DFT results

Q: What does r²SCAN give for a neutral Ni vacancy (site 2 of 2) in FeCoNiB3 in Cm (36-atom cell)?
A: The mean radial shift ⟨Δr⟩ of the defect's first neighbours (negative if inward) is -0.020 angstrom and the maximum host-atom displacement is 0.069 angstrom.

Q: What does r²SCAN give for a neutral Au-on-Zr antisite defect (Au<sub>Zr</sub>) in ZrRuAu<sub>2</sub> in P4/mmm, No. 123 (supercell size: 32 atoms)?
A: The mean radial shift ⟨Δr⟩ of the defect's first neighbours (negative if inward) is 0.012 angstrom and the maximum host-atom displacement is 0.045 angstrom.

Task: estimate the r²SCAN result for a neutral Pt-on-Cu antisite defect (Pt<sub>Cu</sub>) in HfPt<sub>6</sub>Cu in P4/mmm, No. 123 (supercell size: 32 atoms).
Answer: mean radial shift ⟨Δr⟩ of the defect's first neighbours (negative if inward) 0.022 angstrom and maximum host-atom displacement 0.042 angstrom

Q: What does HSE give for a neutral Nb vacancy defect (v<sub>Nb</sub>) in Li<sub>5</sub>NbO<sub>5</sub> in C2/c, No. 15 (supercell size: 44 atoms) (remark: doubtful: the result may have an error that comes from the set-up or the analysis)?
A: The mean radial shift ⟨Δr⟩ of the defect's first neighbours (negative if inward) is -0.229 angstrom.

Q: What does r²SCAN give for a neutral Ga vacancy (site 4 of 6) in InGa6AlP8 in P1 (32-atom cell)?
A: The mean radial shift ⟨Δr⟩ of the defect's first neighbours (negative if inward) is 0.077 angstrom and the maximum host-atom displacement is 0.602 angstrom.

Task: estimate the r²SCAN result for a neutral As vacancy defect (v<sub>As</sub>) in niccolite (NiAs) (supercell size: 32 atoms).
Answer: mean radial shift ⟨Δr⟩ of the defect's first neighbours (negative if inward) 0.139 angstrom and maximum host-atom displacement 0.143 angstrom

Task: estimate the GGA-PBEsol result for a neutral Se vacancy defect (v<sub>Se</sub>) (next to 5 Pb and 1 Sn) in Pb<sub>5</sub>Sn<sub>2</sub>Se<sub>7</sub> in P-1, No. 2 (supercell size: 28 atoms).
Answer: mean radial shift ⟨Δr⟩ of the defect's first neighbours (negative if inward) -0.096 angstrom and maximum host-atom displacement 0.175 angstrom

Task: estimate the r²SCAN result for a neutral Zr vacancy defect (v<sub>Zr</sub>) in ordered SrZr<sub>0.5</sub>Ti<sub>0.5</sub>O<sub>3</sub> in C2/m, No. 12 (supercell size: 40 atoms).
Answer: mean radial shift ⟨Δr⟩ of the defect's first neighbours (negative if inward) 0.069 angstrom and maximum host-atom displacement 0.257 angstrom

Q: What does r²SCAN give for a neutral Si vacancy defect (v<sub>Si</sub>) (site 4 of 4) in ordered Ge<sub>0.3</sub>Si<sub>0.7</sub> in I-4m2, No. 119 (supercell size: 50 atoms)?
A: The mean radial shift ⟨Δr⟩ of the defect's first neighbours (negative if inward) is -0.542 angstrom and the maximum host-atom displacement is 2.036 angstrom.

Task: estimate the r²SCAN result for a neutral Hf vacancy defect (v<sub>Hf</sub>) (site 2 of 2) in CaHf<sub>4</sub>S<sub>8</sub> in R-3m, No. 166 (supercell size: 26 atoms).
Answer: mean radial shift ⟨Δr⟩ of the defect's first neighbours (negative if inward) 0.040 angstrom and maximum host-atom displacement 0.270 angstrom

Q: What does r²SCAN give for a neutral Fe vacancy (site 1 of 3) in Sr4RuFe3O12 in P4/mmm (40-atom cell)?
A: The mean radial shift ⟨Δr⟩ of the defect's first neighbours (negative if inward) is 0.256 angstrom and the maximum host-atom displacement is 0.357 angstrom.

Q: What does r²SCAN give for a neutral Si vacancy (site 2 of 2) in GeSiO4 in Pmmm (48-atom cell)?
A: The mean radial shift ⟨Δr⟩ of the defect's first neighbours (negative if inward) is 0.152 angstrom and the maximum host-atom displacement is 0.187 angstrom.

Task: estimate the r²SCAN result for a neutral Cr-on-Nb antisite defect (Cr<sub>Nb</sub>) (site 3 of 3) in Nb<sub>5</sub>Cr in Cmmm, No. 65 (supercell size: 24 atoms).
Answer: mean radial shift ⟨Δr⟩ of the defect's first neighbours (negative if inward) -0.041 angstrom and maximum host-atom displacement 0.083 angstrom

Q: What does r²SCAN give for a neutral Y-on-In antisite defect (Y<sub>In</sub>) in Y<sub>3</sub>PdAuAgIn<sub>3</sub> in P3, No. 143 (supercell size: 27 atoms)?
A: The mean radial shift ⟨Δr⟩ of the defect's first neighbours (negative if inward) is 0.076 angstrom and the maximum host-atom displacement is 0.267 angstrom.

Q: What does r²SCAN give for a neutral Zr-on-Bi antisite defect (Zr<sub>Bi</sub>) in Zr<sub>10</sub>In<sub>3</sub>Bi<sub>3</sub> in P-62m, No. 189 (supercell size: 32 atoms)?
A: The mean radial shift ⟨Δr⟩ of the defect's first neighbours (negative if inward) is -0.041 angstrom and the maximum host-atom displacement is 0.228 angstrom.

Q: What does r²SCAN give for a neutral Ni-on-Mg antisite defect (Ni<sub>Mg</sub>) in MgNi<sub>3</sub>B in Pm-3m, No. 221 (supercell size: 35 atoms)?
A: The mean radial shift ⟨Δr⟩ of the defect's first neighbours (negative if inward) is -0.124 angstrom and the maximum host-atom displacement is 0.141 angstrom.

Task: estimate the r²SCAN result for a neutral Ta vacancy defect (Va<sub>Ta</sub>) in TiTa<sub>2</sub>VSi<sub>8</sub> in C2, No. 5 (supercell size: 36 atoms).
Answer: mean radial shift ⟨Δr⟩ of the defect's first neighbours (negative if inward) -0.120 angstrom and maximum host-atom displacement 0.236 angstrom

Q: What does r²SCAN give for a neutral Pt-on-Pd antisite defect (Pt<sub>Pd</sub>) in MgPt<sub>4</sub>Pd<sub>4</sub> in I4/mmm, No. 139 (supercell size: 27 atoms)?
A: The mean radial shift ⟨Δr⟩ of the defect's first neighbours (negative if inward) is 0.001 angstrom and the maximum host-atom displacement is 0.013 angstrom.

Q: What does GGA-PBEsol give for a neutral Rh-on-Ru antisite defect (Rh<sub>Ru</sub>) in RuRhCo in P3m1, No. 156 (supercell size: 27 atoms)?
A: The mean radial shift ⟨Δr⟩ of the defect's first neighbours (negative if inward) is 0.014 angstrom and the maximum host-atom displacement is 0.029 angstrom.

Q: What does r²SCAN give for a neutral vanadium vacancy defect (Va<sub>V</sub>) (site 2 of 4) in Hf<sub>3</sub>NbV<sub>8</sub> in Cm, No. 8 (supercell size: 36 atoms)?
A: The mean radial shift ⟨Δr⟩ of the defect's first neighbours (negative if inward) is -0.300 angstrom and the maximum host-atom displacement is 1.673 angstrom.

Task: estimate the GGA-PBEsol result for a neutral Co vacancy in Zr2Co2Au in P4/mbm (30-atom cell).
Answer: mean radial shift ⟨Δr⟩ of the defect's first neighbours (negative if inward) -0.026 angstrom and maximum host-atom displacement 0.127 angstrom

Q: What does HSE give for a neutral Te vacancy defect (v<sub>Te</sub>) in K<sub>2</sub>Cd<sub>2</sub>STe<sub>2</sub> in C2/m, No. 12 (supercell size: 28 atoms)?
A: The mean radial shift ⟨Δr⟩ of the defect's first neighbours (negative if inward) is -0.320 angstrom and the maximum host-atom displacement is 0.517 angstrom.

Task: estimate the r²SCAN result for a neutral S vacancy defect (v<sub>S</sub>) (site 1 of 4) in ordered Mg<sub>0.125</sub>Zn<sub>0.875</sub>S<sub>0.5</sub>Se<sub>0.5</sub> in P3m1, No. 156 (supercell size: 48 atoms).
Answer: mean radial shift ⟨Δr⟩ of the defect's first neighbours (negative if inward) -0.277 angstrom and maximum host-atom displacement 0.730 angstrom

Task: estimate the r²SCAN result for a neutral Rh-on-Sc antisite defect (Rh<sub>Sc</sub>) (8-fold site) in Sc<sub>3</sub>Rh<sub>4</sub>Cu in R-3m, No. 166 (supercell size: 32 atoms).
Answer: mean radial shift ⟨Δr⟩ of the defect's first neighbours (negative if inward) -0.005 angstrom and maximum host-atom displacement 0.066 angstrom